GGA-PBEsol predicts that Ir3Ni2 (C2/m) has a bulk modulus of 327 GPa.

GGA-PBEsol gives ZnSnBi2 (I-42d) (+0.75% uniaxial strain along [001]) (remark: without LO-TO splitting) a top optical phonon of 171 cm-1.

HSEsol predicts that Ti3La (P-6m2) (remark: doubtful) has a mean Fermi velocity of 3.560 10⁵ m/s.

GGA-PBEsol predicts that AcCsTe2 (P63/mmc) has an energy of formation of -1.47 eV/atom.